crystal  space group  case  functional  remark  conduction-band effective mass [m0]
SrCu2SiS4  P-42c  at 6 GPa  r²SCAN  doubtful  0.43
KCO2H  Cmcm  -2% biaxial strain in the (100) plane  GGA-PBEsol  -  2.27
C10CdMn2O10  P-1  -  r²SCAN+rVV10  doubtful  3.52
C4H10Se  P1  -  rVV10  -  0.92
ordered BeS0.5Se0.5  I-42d  under biaxial strain of -3% in the (100) plane  r²SCAN  doubtful  0.35
Ag3P11  Cm  at 1.5 GPa  r²SCAN  -  0.50
NaLa2TlS4  P2/m  -  r²SCAN  doubtful  0.91
PbCuSeF  P4/nmm  -  DFT-LDA  -  0.27
Cs2HgPo2  C2/m  -  GGA-PBEsol  -  0.26
K2FeSe2O6  R-3m  -  r²SCAN  doubtful  7.58
ordered Mg0.25Cd0.75S  R3m  -  GGA-PBEsol  -  0.15
YBiO4  I41/amd  keeping the YVO4 lattice  mBJ  -  0.37
Mg4CdSnS6  P2/m  -  HSE  -  0.31
C7H10O5  P1  -  r²SCAN+rVV10  doubtful  4.81
InBN2  R3m  -  TASK  -  0.22
PtSeO4  Cmcm  -  r²SCAN+rVV10  -  0.50